Within ωB97M-V//PBE0-D3(BJ), the gas-phase reaction Ti(tBu)(NMe2)3 → TiH(NMe2)3 + Me2C=CH2 (remark: not checked against measurements) is found to have a reaction enthalpy at 298 K of 89.2 kJ/mol, a Gibbs energy of reaction at 298 K and 1 bar of 35 kJ/mol, a Gibbs energy of reaction at 500 K and 1 bar of -3 kJ/mol and a Gibbs energy of reaction at 700 K and 1 bar of -40 kJ/mol.

the gas-phase reaction MoHCp(CO)3 → MoHCp(CO)2 + CO was studied in r2SCAN+rVV10//PBE0-D3(BJ) (remark: the same calculation in ωB97M-V missed its lab check; a ground state's spin is unsure), where its reaction enthalpy at 298 K equals 237.5 kJ/mol.

the gas-phase reaction SiH3OCH(CH2N(CH3)2)(CH3) → CH3N(CH2)CH3 + SiH3OCHCH3 was studied in ωB97M-V//PBE0-D3(BJ) in PySCF (remark: not checked against measurements), where its reaction enthalpy at 298 K equals 334.5 kJ/mol.

Within CCSD(T)//PBE0-D3(BJ), the gas-phase reaction AlCpCl2 → AlCpCl + Cl (remark: not checked against measurements) is found to have a reaction enthalpy at 298 K of 468.3 kJ/mol.

the gas-phase reaction Mn(MeCp)(CO)3 + HF → MnF(CO)3 + MeCpH was studied in r2SCAN-D4//PBE0-D3(BJ) (remark: not checked against measurements), where its reaction enthalpy at 298 K equals 177.9 kJ/mol.

Within ωB97M-V//ωB97X-D3(BJ), the gas-phase abstraction MoH2Cp2 + O → MoHCp2 + OH (remark: this method missed its lab check on transition metals' reaction enthalpies) is found to have a reaction enthalpy at 298 K of -153.1 kJ/mol, a Gibbs energy of reaction at 100 °C and 1 bar of -165.2 kJ/mol, a Gibbs energy of reaction at 200 °C and 1 bar of -168.3 kJ/mol, a Gibbs energy of reaction at 300 °C and 1 bar of -171.2 kJ/mol and a Gibbs energy of reaction at 400 °C and 1 bar of -174.1 kJ/mol.

Within PW6B95-D3(BJ)//ωB97X-D3(BJ), the gas-phase reaction Mo(cyclo[CH2CHCHCHCHCHCH])(CO)2 + SiF(OH)(OSiH3)2 → MoH(cyclo[CH2CHCHCHCHCHCH])(OSiF(OSiH3)2)(CO)2 (second reactant: a molecular model of a silanol beside a fluoride; surface modeled: silica) (remark: not checked against measurements; a species has a lower, rearranged form) is found to have a reaction enthalpy at 298 K of -83.8 kJ/mol.

the gas-phase insertion pathway from Al(CH₃)₂Cl + SiF₂ to Al(SiClF₂)(CH₃)₂ was studied in PBE0-D3(BJ)//ωB97X-D3(BJ), where its reaction enthalpy at 298 K equals -82.3 kJ/mol.

the gas-phase reaction AlBr2I → AlBrI + Br was studied in rev-vdW-DF2//PBE0-D3(BJ) (remark: not checked against measurements), where its reaction enthalpy at 298 K equals 381.0 kJ/mol.

Within CCSD(T)//ωB97X-D3(BJ), the gas-phase insertion pathway from SiF₄ + SiCl₂ to SiCl₂FSiF₃ is found to have a reaction enthalpy at 298 K of -106.4 kJ/mol.

the gas-phase reaction Hf(N(CH3)2)4 + SiH(NH2)3 → HfH(N(CH3)2)3 + Si(NH2)3(N(CH3)2) (second reactant: a molecular model of a hydride on nitride; surface modeled: silicon nitride) was studied in PW6B95-D3(BJ)//ωB97X-D3(BJ) (remark: not checked against measurements), where its reaction enthalpy at 298 K equals 24.4 kJ/mol.

the gas-phase reaction InH2(hmds) → InH + SiMe3(NHSiMe3) (hmds: bis(trimethylsilyl)amido) was studied in r2SCAN-D4//PBE0-D3(BJ) (remark: not checked against measurements), where its reaction enthalpy at 298 K equals 40.2 kJ/mol.

Within ωB97M-V//PBE0-D3(BJ), the gas-phase reaction CH3CH(CH3)NCCH2 → CH3CHCH3 + CH2CN (remark: not checked against measurements) is found to have a reaction enthalpy at 298 K of 229.4 kJ/mol.

the gas-phase conversion of MoCl₅ to Mo(CH₃O)Cl₄ via protonolysis by CH₃OH with release of HCl was studied in ωB97M-V//ωB97X-D3(BJ) (remark: this method missed its lab check on transition metals' reaction enthalpies), where its reaction enthalpy at 298 K equals -48.6 kJ/mol, its Gibbs energy of reaction at 100 °C and 1 bar equals -44.5 kJ/mol, its Gibbs energy of reaction at 200 °C and 1 bar equals -43.1 kJ/mol, its Gibbs energy of reaction at 300 °C and 1 bar equals -41.7 kJ/mol and its Gibbs energy of reaction at 400 °C and 1 bar equals -40.4 kJ/mol.

Within r2SCAN-D4//PBE0-D3(BJ), the gas-phase reaction Ir(Me-amd)3 + H2O → Ir(OH)(Me-amd)2 + HMe-amd (Me-amd: N,N'-dimethylacetamidinato) (remark: not checked against measurements) is found to have a reaction enthalpy at 298 K of 97.6 kJ/mol.

the gas-phase protolysis Ru(EtCp)2 + CH3OH → Ru(CH3O)(EtCp) + EtCpH (EtCpH: 1-ethylcyclopentadiene) was studied in PW6B95-D3(BJ)//ωB97X-D3(BJ) (remark: the same calculation in ωB97M-V missed its lab check on transition metals' reaction enthalpies), where its reaction enthalpy at 298 K equals 256.1 kJ/mol.

the gas-phase reaction RuCpEt(CO)2 + SiH4 → RuCpH(CO)2 + SiH3Et was studied in PBE0-D3(BJ) (remark: not checked against measurements), where its reaction enthalpy at 298 K equals -65.2 kJ/mol and its reaction entropy at 298 K and 1 bar equals 30 J/(mol K).

Within ωB97M-V//ωB97X-D3(BJ), the gas-phase abstraction MoH2Cp2 + CH3 → MoHCp2 + CH4 (remark: this method missed its lab check on transition metals' reaction enthalpies) is found to have a reaction enthalpy at 298 K of -162.1 kJ/mol, a Gibbs energy of reaction at 100 °C and 1 bar of -162.3 kJ/mol, a Gibbs energy of reaction at 200 °C and 1 bar of -161.7 kJ/mol, a Gibbs energy of reaction at 300 °C and 1 bar of -161.0 kJ/mol and a Gibbs energy of reaction at 400 °C and 1 bar of -160.0 kJ/mol.

the gas-phase reaction Hf(CH3O)3Cp + SiF(OH)(OSiH3)2 → Hf(OSiF(OSiH3)2)(CH3O)3 + CpH (second reactant: a molecular model of a silanol beside a fluoride; surface modeled: silica) was studied in ωB97M-V//ωB97X-D3(BJ) (remark: not checked against measurements), where its reaction enthalpy at 298 K equals -22.6 kJ/mol, its Gibbs energy of reaction at 100 °C and 1 bar equals -4.7 kJ/mol, its Gibbs energy of reaction at 200 °C and 1 bar equals -0.4 kJ/mol, its Gibbs energy of reaction at 300 °C and 1 bar equals 4.0 kJ/mol and its Gibbs energy of reaction at 400 °C and 1 bar equals 8.3 kJ/mol.

Within CCSD(T)//PBE0-D3(BJ), the gas-phase reaction AsH2Cl → AsH + HCl (remark: not checked against measurements) is found to have a reaction enthalpy at 298 K of 158.2 kJ/mol.

the gas-phase ligand-exchange reaction AlF₃ + AlI₃ → AlF₂I + AlFI₂ was studied in PBE0-D3(BJ)//ωB97X-D3(BJ) (remark: not checked against measurements), where its reaction enthalpy at 298 K equals 4.9 kJ/mol.

Within ωB97M(2)//PBE0-D3(BJ), the gas-phase reaction BH2F → BHF + H (remark: not checked against measurements) is found to have a reaction enthalpy at 298 K of 438.6 kJ/mol.

the gas-phase oxidative addition MoCp2 + HI → MoHCp2I was studied in ωB97M-V//ωB97X-D3(BJ) (remark: this method missed its lab check on transition metals' reaction enthalpies), where its reaction enthalpy at 298 K equals -178.9 kJ/mol, its Gibbs energy of reaction at 100 °C and 1 bar equals -114.4 kJ/mol, its Gibbs energy of reaction at 200 °C and 1 bar equals -97.4 kJ/mol, its Gibbs energy of reaction at 300 °C and 1 bar equals -80.4 kJ/mol and its Gibbs energy of reaction at 400 °C and 1 bar equals -63.5 kJ/mol.

Within PW6B95-D3(BJ)//ωB97X-D3(BJ), the formation of Co(SiH₂Cl)Cl(CO)₃ from Co(CO)₃ and SiH₂Cl₂ by gas-phase oxidative addition (remark: the same calculation in ωB97M-V missed its lab check on transition metals' reaction enthalpies) is found to have a reaction enthalpy at 298 K of -31.8 kJ/mol.